Simulation summary

formula, space group, system, method, result
Rb3Li(O2)4, I4/mmm, (112) surface, r2SCAN, ionisation energy 4.23 eV
HgAg2SiSe4, "Pmn2_1, No. 31", -, r2SCAN, magnetic moment 0.00 Bohr magnetons per atom
CuAgSe2, "P4_2/ncm, No. 138", -, HSE06, calculated E_gap 0.81 eV
CdCs2S2, "Ibam, No. 72", neutral missing Cd atom, r2SCAN+rVV10, net magnetic moment of the vacancy supercell relative to the pristine supercell 0.00 μ_B